With r2SCAN+rVV10, we obtain for hydroxyl-terminated alpha-Al$_2$O$_3$ (0001) (15.3 bridging OH per nm²) at a HCl coverage of 0.7 per nm² (1.37 nm² cell) a mean Bader charge (added Cl held by hydrogen bonds alone) of -0.75 e.
With r2SCAN+rVV10, we obtain for Si(100)-(2×1), with one H on each dimer atom, after adsorbing 1.7 HCl per nm² (1.18 nm² cell) (remark: a rebuilt layer, which a real surface needn't reach) a mean Bader charge (added H bonded to 1 Si) of -0.67 e and a mean H-Si bond length (added H bonded to 1 Si) of 1.492 Å.
Calculations on pre-fluorinated monoclinic ZrO$_2$($\bar{1}$11) (rearranged, F-bearing) that has lost 3.0 O/nm² and gained 2 F in place of each lost atom (1.33 nm² cell) with r2SCAN+rVV10 (remark: a rebuilt layer, which a real surface needn't reach) yield a mean Bader charge (added F bonded to 3 Zr, with at least one of those over 0.6 Å above it) of -0.79 e and a mean F-Zr bond length (added F bonded to 3 Zr, with at least one of those over 0.6 Å above it) of 2.305 Å.
Calculations on amorphous HfO2 with 6.7 OH per nm², after adsorbing 1.7 HF per nm² (1.20 nm² cell) with r2SCAN+rVV10 (remark: a rebuilt layer, which a real surface needn't reach; one patch of a glass that a learned potential made) yield a mean Bader charge (added H bonded to 1 O) of 0.62 e and a mean H-O bond length (added H bonded to 1 O) of 0.974 Å.
Calculations on initially bare AlN(10-10), after adsorbing 4.3 F per nm² (0.93 nm² cell) with r2SCAN+rVV10 (remark: a rebuilt layer, which a real surface needn't reach) yield a mean Bader charge (added F bonded to 2 Al) of -0.95 e and a mean F-Al bond length (added F bonded to 2 Al) of 1.801 Å.
With r2SCAN+rVV10, we obtain for a rearranged form of amorphous SiO2 with F, after replacing 0.7 O per nm² by 2 F each (1.45 nm² cell) (remark: one patch of a glass that a learned potential made) a mean Bader charge (added F bonded to 1 Si) of -0.86 e and a mean F-Si bond length (added F bonded to 1 Si) of 1.570 Å.
With r2SCAN+rVV10, we obtain for bare Mo(110) following nitrogen adsorption, 1.2 × 10¹⁴ cm⁻² N added (0.84 nm² cell) a mean Bader charge (added N bonded to 2 Mo) of -1.27 e and a mean N-Mo bond length (added N bonded to 2 Mo) of 1.926 Å.
Calculations on Br/TiN(100) with 2.8 Br atoms nm⁻² adsorbed on the originally clean surface (0.71 nm² cell) with r2SCAN+rVV10 yield a mean Bader charge (added Br bonded to 1 Ti) of -0.62 e and a mean Br-Ti bond length (added Br bonded to 1 Ti) of 2.465 Å.
With r2SCAN+rVV10, we obtain for Si$_3$N$_4$(10$\bar{1}$0) (β phase, clean surface + 4.5 adsorbed HF per nm²) (1.32 nm² cell) (remark: a rebuilt layer, which a real surface needn't reach) a mean Bader charge (added F bonded to 1 Si) of -0.87 e and a mean F-Si bond length (added F bonded to 1 Si) of 1.587 Å.
Calculations on restructured a-InGaZnO$_4$ with OH groups after adsorption of 6.9 HCl molecules per nm² (1.16 nm² cell) with r2SCAN+rVV10 (remark: a rebuilt layer, which a real surface needn't reach; one patch of a glass that a learned potential made) yield a mean Bader charge (added H bonded to 1 O) of 0.63 e and a mean H-O bond length (added H bonded to 1 O) of 0.989 Å.
Calculations on bare Ag(100) following bromine adsorption, 3.0 × 10¹⁴ cm⁻² Br added (1.33 nm² cell) with r2SCAN+rVV10 yield a mean Bader charge (added Br bonded to 4 Ag) of -0.47 e and a mean Br-Ag bond length (added Br bonded to 4 Ag) of 2.828 Å.
Calculations on initially bare W(110), after adsorbing 10.6 F per nm² (0.85 nm² cell) with r2SCAN+rVV10 yield a mean Bader charge (added F bonded to 2 W) of -0.70 e and a mean F-W bond length (added F bonded to 2 W) of 2.102 Å.
With r2SCAN+rVV10, we obtain for the reconstructed fluorinated rutile TiO$_2$(110) surface with terminal and bridging F, after adsorption of 5.2 HF/nm² (1.15 nm² cell) (remark: a rebuilt layer, which a real surface needn't reach; sensitive to the slab's thickness) a mean Bader charge (added F bonded to 1 Ti) of -0.61 e and a mean F-Ti bond length (added F bonded to 1 Ti) of 1.769 Å.
With r2SCAN+rVV10, we obtain for initially bare Cu(111), after adsorbing 27.3 H per nm² (0.66 nm² cell) (remark: a rebuilt layer, which a real surface needn't reach) a mean Bader charge (added H bonded to 3 Cu) of -0.28 e and a mean H-Cu bond length (added H bonded to 3 Cu) of 1.681 Å.
With r2SCAN+rVV10, we obtain for Ru(0001), with a quarter layer of O in hcp hollows (2×2), after adsorbing 4.0 F per nm² (1.01 nm² cell) a mean Bader charge (added F bonded to 1 Ru) of -0.60 e and a mean F-Ru bond length (added F bonded to 1 Ru) of 1.912 Å.
Calculations on bare Al(111) following iodine adsorption, 4.8 × 10¹⁴ cm⁻² I added (0.83 nm² cell) with r2SCAN+rVV10 yield a mean Bader charge (added I bonded to 1 Al) of -0.68 e and a mean I-Al bond length (added I bonded to 1 Al) of 2.606 Å.